Simulation summary

| Crystal | Case | Functional | Remark | Work function of the bare surface [eV] |
|---|---|---|---|---|
| bare Al(111) | ordered monolayer of the thiol C10H5F17S (R-SH → RS* + ½ H2, R = 1H,1H,2H,2H-perfluorodecyl), 3.63 molecules per nm², 1 per cell | BEEF-vdW on rev-vdW-DF2 geometries | not checked against measurements | 4.28 |
| Ir(111) (clean surface) | ordered monolayer of the carboxylic acid C7H5F9O2 (R-COOH → RCOO* + ½ H2, R = 1H,1H,2H,2H-perfluorohexyl), 2.62 molecules per nm², 1 per cell | optB88-vdW on rev-vdW-DF2 geometries | not checked against measurements; noisy by about 0.05 eV | 5.77 |